DFT results

free-standing (112) slab of tetragonal (P42/nmc) ZrO₂ with 8 cation layers, orientation given for a 3.6 × 3.6 × 5.2 Å bulk cell, each surface carrying 2 adsorbed H₂O per 37 Å² / r2SCAN on r2SCAN+rVV10 geometries (remark: not checked against measurements) / polymorph energy of the bulk from which the slab was cut, measured from the monoclinic (P21/c) bulk 79.8 meV per cation
free-standing (100) slab of tetragonal (P42/nmc) Hf₀.₅Zr₀.₅O₂ with 8 cation layers, hkl for a 3.6 × 3.6 × 5.2 Å cell, Hf/Zr planes alternating, 1 × (O → 2 F) per face per 37 Å² / r2SCAN+rVV10 (remark: not checked against measurements) / polymorph energy of the bulk from which the slab was cut, measured from the monoclinic (P21/c) bulk 94.5 meV per cation
free-standing (011) slab of polar orthorhombic (Pca21) HfO₂ with 8 cation layers, polar axis [001], NH₃-covered surfaces (1 NH₃/37 Å² each) / LDA on r2SCAN+rVV10 geometries (remark: not checked against measurements) / polymorph energy of the bulk from which the slab was cut, measured from the monoclinic (P21/c) bulk 48.6 meV per cation